Simulation summary

compound	case	functional	remark	E_HOMO vs. vacuum level on the side with the atom [eV]	LUMO energy relative to the vacuum level on the atom's side [eV]
lone Ga adatom on a suspended 1T-PtSe2 sheet, one layer thick, with a single Pt vacancy	where it lands from above, in a periodic sheet of 47 atoms	r²SCAN+rVV10	-	-4.99	-4.55
individual Cd atom on a free-standing 1H-WS2 monolayer in which O occupies one S site of the upper S plane	where it lands from above, in a periodic sheet of 81 atoms	r²SCAN+rVV10	-	-5.47	-4.08
single Zr atom on freestanding pristine monolayer 1T-HfSe2	where it lands, in a periodic sheet of 48 atoms	HSE06+rVV10 on r²SCAN+rVV10 geometries	-	-5.06	-4.36
Y single atom on defective free-standing 1H-MoSe2 monolayer with a seven-atom vacancy (1 Mo + its 6 Se neighbours)	where it lands, in a periodic sheet of 74 atoms	HSE06+rVV10 on r²SCAN+rVV10 geometries	-	-5.67	-5.14
h-BN monolayer, free-standing, with a 21.8° tilt grain boundary of 5- and 7-membered rings with like-atom N-N bonds, and one Re atom	where it lands from above, in a periodic sheet of 96 atoms	r²SCAN+rVV10	the cell has a second, opposite boundary	-4.65	-2.79
Zr single atom + V_Se(top) in free-standing 1H-MoSe2 monolayer	where it lands from above, in a periodic sheet of 80 atoms	HSE06+rVV10 on r²SCAN+rVV10 geometries	-	-5.42	-3.64
single Ca atom on free-standing ML 1T-PtS2 with a top-bottom S vacancy pair at the shortest possible separation	where it lands, in a periodic sheet of 46 atoms	HSE06+rVV10 on r²SCAN+rVV10 geometries	-	-5.45	-4.41
one Mn atom on free-standing pristine monolayer h-BN, at 6% biaxial tension	where it lands, in a periodic sheet of 72 atoms	r²SCAN+rVV10	-	-4.43	-2.67
single Sc atom on unsupported 1H-phase WS2 monolayer with a W vacancy and three of the S atoms bonded to it also missing, cut from the upper face	where it lands from above, in a periodic sheet of 77 atoms	r²SCAN+rVV10	-	-5.52	-5.17
one Sr atom on free-standing monolayer 1H-MoSe2 with one Se vacancy in the upper face	where it lands from above, in a periodic sheet of 80 atoms	HSE06+rVV10 on r²SCAN+rVV10 geometries	-	-4.92	-3.46
one scandium atom on an unsupported, defect-free monolayer of InSe	where it lands, in a periodic sheet of 64 atoms	r²SCAN+rVV10	-	-4.79	-4.06